[DFT-PBE] rhombohedral Li₇TaO₆ [R3, no. 146]: reciprocal of the direction-averaged inverse hole effective mass = 1.152 m0
[SCAN] CsPbCl₂Br perovskite [P4/mmm, no. 123], -3% uniaxial strain along [100]: effective mass of electrons = 0.21 m0
[r2SCAN+D4] CaMg2Bi2 [P-3m1]: effective mass of electrons = 0.30 m0
[PBE0@PBE] trigonal In₉Ga₃Se₆TeS₅ [P31m, no. 157]: theoretical band-gap energy = 1.9 eV
[BLYP] trigonal GaAl₂ [P3̄m1, no. 164], +1.2% biaxial strain in the (0001) plane: density of states within about 0.2 eV of the Fermi energy = 0.399 states/eV per atom, mean carrier speed at the Fermi energy = 13.35 10⁵ m/s, energy relative to the unstrained structure = 1.106 meV atom⁻¹, average in-plane stress (σ_xx + σ_yy)/2 (tensile > 0) = 0.316 GPa
[SevenNet-l3i5 (machine-learned potential)] CrHfCN [R3m] (remark: not the ground state): G_Hill = 60.21 GPa, VRH Young's modulus = 166.4 GPa, second-order elastic constant C11 = 383.4 GPa, second-order elastic constant C12 = 277.1 GPa, second-order elastic constant C13 = 133.1 GPa, second-order elastic constant C33 = 319.7 GPa
[PBE0@PBE] In4Se3S [P3m1], -2.4% biaxial strain in the (0001) plane: theoretical band-gap energy = 2.1 eV
[DFT (LDA)] orthorhombic GeAl [Cmmm, no. 65]: formation energy = 0.2 eV per atom
[DFT-PBEsol] W₂Se₃S, freestanding sheet: frequency of the lowest Γ-point optical mode (negative values denote imaginary frequencies) = 103.8 cm-1
[DFT-PBE] rock-salt LiI: theoretical band-gap energy = 4.3 eV; vs observed: band gap 5.9 eV
[PET-OMAD-S (machine-learned potential)] rhombohedral Zr₂CN [R3̄m, no. 166], -2.25% uniaxial strain along [11-20]: energy relative to the unstrained structure = 6.994 meV atom⁻¹, axial stress under uniaxial loading (tensile positive) = -8.318 GPa
[DFT-r2SCAN] orthorhombic Mn₃NiGe₂O₈ [Imma, no. 74]: magnetization M = 0.2 μB/atom
[DFT-PBE] rock-salt ZrN (remark: doubtful): average nearest-neighbour interatomic distance = 2.300 Å
[DFT-PBE] cubic NiZn [Pm3̄m, no. 221], on the lattice of AgZn: magnetization M = 0.0 μB/atom
[PBE+SOC] hexagonal Pd₆GeSi₂ [P6̄, no. 174] (remark: doubtful: the k-mesh, or the interpolation on it, may be too coarse): density of states within about 0.2 eV of the Fermi energy = 0.215 states/eV per atom
[DFT-PBE] Sn3SiO8 [Cmmm], at 5 GPa: a-axis lattice constant = 6.531 Å, lattice constant b = 6.546 Å, lattice constant c = 6.186 Å, theoretical density = 6.432 g cm⁻³, average nearest-neighbour interatomic distance = 1.913 Å, shortest Sn–neighbor distance in the first coordination shell = 2.011 Å
[revPBE+D3(BJ)] SiS₂, freestanding sheet: CBM depth below vacuum = 3.6 eV
[PBE+U] BiFeO3 [R3m], at 12 GPa: density of states within about 0.2 eV of the Fermi energy = 0.056 states/eV per atom, electron spin polarization in an energy window around E_F = 25.11 %
[DFT-PBEsol] Al7Ga2P3As6 [Cm], -1.5% uniaxial strain along [100]: volume = 22 Å³ per atom
[DFT-PBEsol] fluorite-type AuIn₂, -1% biaxial strain in the (001) plane: theoretical density = 10.31 g cm⁻³, average nearest-neighbour interatomic distance = 2.816 Å, shortest Au–neighbor distance in the first coordination shell = 2.816 Å, maximum first-shell bond length around gold = 2.816 Å, out-of-plane strain normal to (001) = 1.085 %; vs observed: unstrained AuIn2 (Fm-3m): density 10.3 g/cm³
[r2SCAN+rVV10] GeBiGa3Te7 [P3m1], -0.75% biaxial strain in the (0001) plane: out-of-plane strain normal to (0001) = 0.698 %
[PBE+D3(BJ)] monoclinic Hf₂ZrSe₄Te₂ [C2/m, no. 12]: volume = 26 Å³ per atom
[DFT-r2SCAN] monoclinic In₄GaBAs₆ [Cm, no. 8]: theoretical band-gap energy = 0.0 eV
[DFT-PBE] Nb6AlSiC4 [P-6m2], +4.5% shear strain between [11-20] and [1-100]: density of states within about 0.4 eV of the Fermi energy = 0.371 states/eV per atom